Computed values

According to r²SCAN+rVV10, the (001) surface of Ta2TiO6 (P42/mnm) (17.8 Å film) (remark: doubtful: it includes the strain energy of another functional's geometry) has a surface energy per unit area of 1.78 J m⁻². According to rVV10, Mo2TiS3Se3 (Cm, No. 8) has a formation energy per atom of -0.86 eV atom⁻¹.